First-principles data

DFT-PBEsol run on Nb4Co4Ga2SbAs (space group I-4) finished: mixing energy relative to Nb2Co2GaSb and Nb2Co2GaAs in the I-42d structure = 8.878 meV per atom, harmonic mean of the directional hole effective masses = 0.413 mₑ